Simulation summary

With HISS, we obtain for the Zr2MnRh (110) surface (No. 123) (4.5 Å film) (remark: doubtful: it includes the strain energy of another functional's geometry) a specific surface energy of 2.57 J m-2.